Calculated properties

We ran PBE0-D3(BJ) on r2SCAN+rVV10 geometries on the reaction Ta-O + NH3 → Ta-NH2 + H-O of one molecule with one Ta-O bond in amorphous Ta2O5 (at one 2.04 Å bond picked for a low transition state, with the attacked Ta bonded to 6 O, and the leaving O to 2 Ta at an angle of 159° to the bond) (remark: a learned potential made the glass) and found that its theoretical Eg (Γ point, unreacted cell without the molecule) is 5.48 eV and its theoretical HOMO–LUMO gap of the reactant-complex cell at Γ is 5.60 eV.

When the reaction Si-CH3 + NH3 → Si-NH2 + CH4 of one molecule with one Si-CH3 bond in organosilicate glass (SiCOH) with CH3/Si = 1 (Si₂₂C₂₂O₃₃H₆₆ model) (attack at the Si of one SiO3C1 unit, 1.84 Å bond picked for low saddle-point energy, leaving C attached to 3 H and 1 Si at 111°, 111° and 112° to this bond) is calculated with PBE0-D3(BJ) on r2SCAN+rVV10 geometries (remark: the glass is a bond-switching model), the theoretical Eg (Γ point, unreacted cell without the molecule) is 7.60 eV, the theoretical HOMO–LUMO gap of the reactant-complex cell at Γ is 7.06 eV, the theoretical Eg (Γ point, TS) is 5.76 eV and the theoretical zone-centre energy gap of the cell at the product geometry is 7.03 eV.